compound & space group & case & functional & remark & result \\
\hline
In5GaP2As4 & P3m1 & neutral As-on-P antisite (next to 4 In), 36-atom cell, from the pure elements & r2SCAN & - & formation energy 0.0 eV \\
Cu6AlGe & P4/mmm, No. 123 & - & WC & doubtful: it includes the strain energy of another functional's geometry & energy of mixing from Cu3Ge and Cu3Al in the Pm-3m structure 4.216 meV/atom \\
YFe4As2 & P4_2/mnm, No. 136 & (100) face, 3.6 Å thick & r2SCAN & doubtful & work function 4.4 eV \\
C54 TiSi2 & - & Ti-site Cd, 1 of 12 replaced & r2SCAN+SOC & - & density of states within about 0.4 eV of the Fermi level 0.343 states/eV per atom \\
InAl4As4Sb & R3m, No. 160 & (11-20) face, 8.3 Å thick & SG4 & doubtful: it includes the strain energy of another functional's geometry & surface energy 0.6 J/m² \\
Ca2PtNiN & P4/mmm, No. 123 & Pt-site Pd, 1 of 6 replaced & SG4 & - & substitution energy 0.2 eV \\
CoAu2CuSn4 & P2/m, No. 10 & Cu-site Pt, 1 of 4 replaced & r2SCAN+rVV10 & - & density of states within about 0.4 eV of the Fermi level 0.443 states/eV per atom \\
Sr3Ca4Zn & P4/mmm, No. 123 & neutral interstitial C atom, 32 atoms per supercell, pure elements as reference & HSE06 & doubtful: it includes the strain energy of another functional's geometry & formation energy 0.9 eV \\